Calculated properties

| compound | symmetry | theory | result |
|---|---|---|---|
| LaRhTeO6 | P-31c | r²SCAN | mean on site force constant (La) 147 N/m; mean on site force constant (Rh) 538 N/m; mean on site force constant (Te) 676 N/m; mean on site force constant (O) 220 N/m |
| RbGeIO6 | P312 | r²SCAN | mean on site force constant (Rb) 37 N/m; mean on site force constant (Ge) 432 N/m; mean on site force constant (I) 892 N/m; mean on site force constant (O) 255 N/m |
| Zn2SiO5 | Imm2 | r²SCAN | mean on site force constant (Zn) 185 N/m; mean on site force constant (Si) 760 N/m; mean on site force constant (O) 299 N/m |
| Bi2Sn2Se5 | P-3m1 | r²SCAN+rVV10 | mean on site force constant (Bi) 81 N/m; mean on site force constant (Sn) 48 N/m; mean on site force constant (Se) 65 N/m |
| W2Co21B6 | Fm-3m | r²SCAN | mean on site force constant (W) 223 N/m; mean on site force constant (Co) 209 N/m; mean on site force constant (B) 187 N/m |
| Ag2TeCl6 | R-3 | r²SCAN+rVV10 | mean on site force constant (Ag) 36 N/m; mean on site force constant (Te) 191 N/m; mean on site force constant (Cl) 57 N/m |
| Ca2Nb2O7 | P-1 | r²SCAN | mean on site force constant (Ca) 112 N/m; mean on site force constant (Nb) 702 N/m; mean on site force constant (O) 225 N/m |
| Ti2C | Fd-3m | r²SCAN | mean on site force constant (Ti) 231 N/m; mean on site force constant (C) 266 N/m |
| K4BeAs2 | R-3m | r²SCAN+rVV10 | mean on site force constant (K) 27 N/m; mean on site force constant (Be) 139 N/m; mean on site force constant (As) 94 N/m |
| HfNiGe | F-43m | r²SCAN | mean on site force constant (Hf) 220 N/m; mean on site force constant (Ni) 181 N/m; mean on site force constant (Ge) 164 N/m |
| β-MgMoO4 | C2/m | r²SCAN | mean on site force constant (Mg) 148 N/m; mean on site force constant (Mo) 982 N/m; mean on site force constant (O) 275 N/m |
| Te2O5 | P21 | r²SCAN | mean on site force constant (Te) 544 N/m; mean on site force constant (O) 234 N/m |
| Rb2TiF6 | P63mc | r²SCAN | mean on site force constant (Rb) 35 N/m; mean on site force constant (Ti) 511 N/m; mean on site force constant (F) 119 N/m |
| MgMn2Te4 | Fd-3m | r²SCAN+rVV10 | mean on site force constant (Mg) 79 N/m; mean on site force constant (Mn) 87 N/m; mean on site force constant (Te) 80 N/m |
| OsO3F2 | P21/c | r²SCAN+rVV10 | mean on site force constant (Os) 1253 N/m; mean on site force constant (O) 360 N/m; mean on site force constant (F) 154 N/m |
| Ag3TaSe4 | P-43m | r²SCAN+rVV10 | mean on site force constant (Ag) 71 N/m; mean on site force constant (Ta) 315 N/m; mean on site force constant (Se) 141 N/m |
| Ca3MoO6 | R-3 | r²SCAN | mean on site force constant (Ca) 149 N/m; mean on site force constant (Mo) 534 N/m; mean on site force constant (O) 189 N/m |
| CoGe2 | I4/mcm | r²SCAN | mean on site force constant (Co) 131 N/m; mean on site force constant (Ge) 118 N/m |
| Hf6Ni16Ge7 | Fm-3m | r²SCAN | mean on site force constant (Hf) 156 N/m; mean on site force constant (Ni) 144 N/m; mean on site force constant (Ge) 198 N/m |
| Li2BaMg(PO4)2 | P-3 | r²SCAN | mean on site force constant (Li) 67 N/m; mean on site force constant (Ba) 129 N/m; mean on site force constant (Mg) 145 N/m; mean on site force constant (P) 1021 N/m; mean on site force constant (O) 329 N/m |
| HgCd2S3 | Cc | r²SCAN+rVV10 | mean on site force constant (Hg) 70 N/m; mean on site force constant (Cd) 97 N/m; mean on site force constant (S) 124 N/m |
| WMoSe2S2 | P-3m1 | r²SCAN+rVV10 | mean on site force constant (W) 412 N/m; mean on site force constant (Mo) 382 N/m; mean on site force constant (Se) 200 N/m; mean on site force constant (S) 215 N/m |
| Ba3NiTa2O9 | P-3m1 | r²SCAN+U | mean on site force constant (Ba) 117 N/m; mean on site force constant (Ni) 153 N/m; mean on site force constant (Ta) 506 N/m; mean on site force constant (O) 188 N/m |
| Ca2MgRuO6 | P21/c | r²SCAN | mean on site force constant (Ca) 107 N/m; mean on site force constant (Mg) 165 N/m; mean on site force constant (Ru) 617 N/m; mean on site force constant (O) 183 N/m |
| C10H14CdN4O4 | P-1 | r²SCAN+rVV10 | mean on site force constant (Cd) 133 N/m; mean on site force constant (C) 833 N/m; mean on site force constant (O) 401 N/m; mean on site force constant (N) 750 N/m; mean on site force constant (H) 227 N/m |
| Cs2Zn3S4 | Ibam | r²SCAN+rVV10 | mean on site force constant (Cs) 34 N/m; mean on site force constant (Zn) 104 N/m; mean on site force constant (S) 113 N/m |
| LiFeAs | P4/nmm | r²SCAN | mean on site force constant (Li) 31 N/m; mean on site force constant (Fe) 143 N/m; mean on site force constant (As) 134 N/m |
| Ag2HgSnSe2S2 | C2 | r²SCAN+rVV10 | mean on site force constant (Ag) 51 N/m; mean on site force constant (Hg) 63 N/m; mean on site force constant (Sn) 195 N/m; mean on site force constant (Se) 113 N/m; mean on site force constant (S) 123 N/m |
| InGeTe3 | R-3 | r²SCAN+rVV10 | mean on site force constant (In) 70 N/m; mean on site force constant (Ge) 184 N/m; mean on site force constant (Te) 90 N/m |
| MgGa2SnAs4 | I-42m | r²SCAN+rVV10 | mean on site force constant (Mg) 111 N/m; mean on site force constant (Ga) 136 N/m; mean on site force constant (Sn) 176 N/m; mean on site force constant (As) 158 N/m |
| Hg3Te2S | Cmc21 | r²SCAN+rVV10 | mean on site force constant (Hg) 62 N/m; mean on site force constant (Te) 103 N/m; mean on site force constant (S) 106 N/m |
| LiGaRh4O8 | F-43m | r²SCAN | mean on site force constant (Li) 60 N/m; mean on site force constant (Ga) 271 N/m; mean on site force constant (Rh) 514 N/m; mean on site force constant (O) 240 N/m |